Within DD-PBE0 on HSE06 geometries, a missing oxygen atom neighboring a fluorine-for-oxygen substitution in monoclinic zirconia (P2_1/c) (charge 0, spin 1/2, on the O site with 4 Zr at a mean 2.21 Å and the O site with 3 Zr at a mean 2.09 Å, about C1 symmetry, nucleus: Zr with 7 O at 2.04 to 2.29 Å, 5.81 Å from the atom with the most spin) (remark: hardly checked against measurements for such a metal; much of the isotropic part may be the PAW potential's error; the isotropic part is numerically unsure by about 3 MHz; the orbital term is left out, and may be large; the isotropic part lacks core polarization) is found to have an isotropic ⁹¹Zr hyperfine coupling a of -9.17 MHz. A lithium-for-indium substitution in indium gallium zinc oxide (ZnInGaO4) (R3m) (ordered host, defect charge -2, defect density 1E20/cm³, carrier scattering of phonons omitted, direction-averaged) was studied in HSE06 (partly with r2SCAN force constants) + T-matrix and Boltzmann transport (remark: the same calculation in r2SCAN missed its lab check on dopants that give free carriers; the defect's scattering is probably a little low; the real, disordered material conducts heat much less well; rough, as an atom is too loosely held to be harmonic), where its lattice thermal conductivity at 200 K equals 30.4 W/(m K), its lattice thermal conductivity at 400 K equals 14.6 W/(m K) and its lattice thermal conductivity at 600 K equals 9.69 W/(m K).